Computed values

AgBiF4 (I41md) was studied in DFT (r2SCAN), where its mean Bader charge on silver atoms equals 0.81 e, its mean Bader charge on bismuth atoms equals 2.25 e and its mean Bader charge on fluorine atoms equals -0.76 e.
Within DFT (r2SCAN), PdPt<sub>3</sub>S<sub>4</sub> (P4<sub>2</sub>/m, #84) is found to have a mean Bader charge on palladium atoms of 0.40 e, a mean Bader charge on platinum atoms of 0.30 e and a mean Bader charge on sulfur atoms of -0.33 e.
Gd<sub>3</sub>Si<sub>2</sub>S<sub>8</sub>At (C2/c, #15) was studied in DFT (r2SCAN), where its mean Bader charge on gadolinium atoms equals 1.98 e, its mean Bader charge on silicon atoms equals 2.73 e, its mean Bader charge on sulfur atoms equals -1.36 e and its mean Bader charge on astatine atoms equals -0.52 e.
C10H12Cl4CoN2 (P-1) was studied in r2SCAN+rVV10, where its mean Bader charge on nitrogen atoms equals -1.35 e, its mean Bader charge on hydrogen atoms equals 0.20 e, its mean Bader charge on cobalt atoms equals 1.15 e, its mean Bader charge on carbon atoms equals 0.20 e and its mean Bader charge on chlorine atoms equals -0.70 e.
K<sub>3</sub>CrRh<sub>2</sub>Se<sub>6</sub> (C2/m, #12) was studied in DFT (r2SCAN), where its mean Bader charge on potassium atoms equals 0.78 e, its mean Bader charge on chromium atoms equals 1.26 e, its mean Bader charge on rhodium atoms equals 0.39 e and its mean Bader charge on selenium atoms equals -0.73 e.
RuPd<sub>4</sub> (I4/m, #87) was studied in DFT (r2SCAN), where its mean Bader charge on ruthenium atoms equals 0.41 e and its mean Bader charge on palladium atoms equals -0.10 e.
HgZr<sub>2</sub>I<sub>4</sub> (C2/m, #12) was studied in r2SCAN+rVV10, where its mean Bader charge on mercury atoms equals -0.01 e, its mean Bader charge on zirconium atoms equals 1.25 e and its mean Bader charge on iodine atoms equals -0.62 e.
Within r2SCAN+U, corundum-type Co<sub>4</sub>Nb<sub>2</sub>O<sub>9</sub> is found to have a mean Bader charge on cobalt atoms of 1.43 e, a mean Bader charge on niobium atoms of 2.83 e and a mean Bader charge on oxygen atoms of -1.26 e.
Within DFT (r2SCAN), alpha-Mn-type Ti<sub>5</sub>Re<sub>24</sub> is found to have a mean Bader charge on titanium atoms of 1.50 e and a mean Bader charge on rhenium atoms of -0.31 e.
Ta<sub>4</sub>CoSi (I422, #97) was studied in DFT (r2SCAN), where its mean Bader charge on tantalum atoms equals 0.68 e, its mean Bader charge on cobalt atoms equals -1.33 e and its mean Bader charge on silicon atoms equals -1.38 e.
Sr<sub>2</sub>YWO<sub>6</sub> (P2<sub>1</sub>/c, #14) was studied in r2SCAN+U, where its mean Bader charge on strontium atoms equals 1.62 e, its mean Bader charge on yttrium atoms equals 2.20 e, its mean Bader charge on tungsten atoms equals 2.87 e and its mean Bader charge on oxygen atoms equals -1.38 e.
Within DFT (r2SCAN), GdCu2Sn2 (P4/nmm) is found to have a mean Bader charge on gadolinium atoms of 1.57 e, a mean Bader charge on copper atoms of -0.45 e and a mean Bader charge on tin atoms of -0.34 e.
Bi<sub>3</sub>AsTe<sub>2</sub> (C2/c, #15) was studied in r2SCAN+rVV10, where its mean Bader charge on bismuth atoms equals 0.54 e, its mean Bader charge on arsenic atoms equals -0.59 e and its mean Bader charge on tellurium atoms equals -0.51 e.
Within DFT (r2SCAN), Y3Cu4B4C3 (I4/mmm) is found to have a mean Bader charge on yttrium atoms of 1.88 e, a mean Bader charge on copper atoms of 0.00 e, a mean Bader charge on boron atoms of 0.44 e and a mean Bader charge on carbon atoms of -2.45 e.
Within r2SCAN+U+rVV10, LiMn<sub>5</sub>Cl<sub>12</sub> (C2/m, #12) is found to have a mean Bader charge on lithium atoms of 0.91 e, a mean Bader charge on manganese atoms of 1.48 e and a mean Bader charge on chlorine atoms of -0.69 e.
Within DFT (r2SCAN), Na2Y2B2TeO10 (P21/c) is found to have a mean Bader charge on sodium atoms of 0.89 e, a mean Bader charge on yttrium atoms of 2.30 e, a mean Bader charge on boron atoms of 2.41 e, a mean Bader charge on tellurium atoms of 3.43 e and a mean Bader charge on oxygen atoms of -1.46 e.